First-principles data

a-InGaZnO4 (low density, 5.53 g/cc), O atom (bonded to 2 In, 1 Ga and 1 Zn at 1.90 to 2.22 Å), defect-free, quenched sample 6 by HSE06 on r²SCAN geometries (remark: such values missed their lab check; a learned potential made the glass) → electric quadrupole coupling constant C_Q of the O-17 nucleus 3.04 MHz